At the rev-vdW-DF2 level, CH4_ad on the NiAl(110) facet terminated by both Al and Ni and already bearing CH3 at a surface density of 5.3 nm⁻² (surface cell area 0.94 nm²) shows a r(C–H) within the adsorbate of 1.10 angstrom. At the rev-vdW-DF2 level, Mo(CH2CCH2)Cp(CO)2 adsorbed on Mo(321) shows a r(C–H) within the adsorbate of 1.14 angstrom and a longest C–O bond in the adsorbed species of 1.42 angstrom. According to rev-vdW-DF2, Ta(CH3O)4N adsorbed on N-terminated ε-TaN(10-11) has a r(C–H) within the adsorbate of 1.15 angstrom and a r(Ta–N) within the adsorbate of 1.92 angstrom. According to rev-vdW-DF2, CH4 adsorbed on the Ru(0001) surface precovered with 6.9 × 10^14 CH3/cm² (surface cell area 1.02 nm²) has a r(C–H) within the adsorbate of 1.10 angstrom. At the rev-vdW-DF2 level, adsorbed SiF3CH3 on Si-terminated C54-TiSi2(111) shows a r(C–H) within the adsorbate of 1.10 angstrom, a r(C–Si) within the adsorbate of 1.83 angstrom and a r(Si–F) within the adsorbate of 1.59 angstrom. According to rev-vdW-DF2, Al(CH3CH(CH2)CH3)3(ads) on RhAl(110) terminated by a mixed Al/Rh layer (remark: some starts fell apart, so it may be short-lived) has a r(C–H) within the adsorbate of 1.15 angstrom. At the rev-vdW-DF2 level, Al(CH3CH(CH2)CH3)2(EtCp) adsorbed on Al/Ir-terminated IrAl(110) shows a r(C–H) within the adsorbate of 1.15 angstrom.